gas-phase dissociation InF3(NCMe) → InF2(NCMe) + F, NCMe: acetonitrile
functional: B2GP-PLYP-D3(BJ)//ωB97X-D3(BJ)
remark: not checked against measurements
bond dissociation energy at 0 K: 4.78 eV

CFClI → CClI + F (gas phase)
functional: PBE0-D3(BJ)//ωB97X-D3(BJ)
remark: not checked against measurements
bond dissociation energy at 0 K: 4.41 eV

gas-phase dissociation TiCpH2 → TiCpH + H
functional: PBE0-D3(BJ)//ωB97X-D3(BJ)
remark: not checked against measurements
bond dissociation energy at 0 K: 2.31 eV

MoOBr₃ → MoOBr₂ + Br (gas phase)
functional: PBE0-D3(BJ)//ωB97X-D3(BJ)
remark: not checked against measurements
bond dissociation energy at 0 K: 2.78 eV

gas-phase dissociation Mo(dmae)2 → Mo(dmae) + dmae, dmae: 2-dimethylaminoethoxo
functional: ωB97M-V//ωB97X-D3(BJ)
remark: not checked against measurements; a ground state's spin is unsure
bond dissociation energy at 0 K: 5.15 eV

the gas-phase dissociation Mo(PF3)4 → Mo(PF3)3 + PF3
functional: PBE0-D3(BJ)//ωB97X-D3(BJ)
remark: not checked against measurements
bond dissociation energy at 0 K: 1.58 eV

the gas-phase dissociation PdBr → Pd + Br
functional: ωB97M-V//ωB97X-D3(BJ)
remark: not checked against measurements; includes a large, rough spin-orbit shift
bond dissociation energy at 0 K: 2.27 eV

CH₃CHF → C₂H₃F + H (gas phase), parent molecule: 1-fluoroethyl radical
functional: B2GP-PLYP-D3(BJ)//ωB97X-D3(BJ)
remark: not checked against measurements
bond dissociation energy at 0 K: 1.53 eV

gas-phase dissociation TaCl4(NEt2) → TaCl4 + NEt2
functional: r²SCAN-D4//ωB97X-D3(BJ)
remark: not checked against measurements
bond dissociation energy at 0 K: 3.18 eV

the gas-phase dissociation NH2F → NHF + H
functional: B2GP-PLYP-D3(BJ)//ωB97X-D3(BJ)
remark: not checked against measurements
bond dissociation energy at 0 K: 3.73 eV

gas-phase dissociation SeH(OiPr) → Se(OiPr) + H
functional: CCSD(T)//ωB97X-D3(BJ)
remark: not checked against measurements
bond dissociation energy at 0 K: 2.94 eV

gas-phase dissociation La(vinyl)Cl2 → LaCl2 + C2H3
functional: PBE0-D3(BJ)//ωB97X-D3(BJ)
remark: not checked against measurements
bond dissociation energy at 0 K: 3.32 eV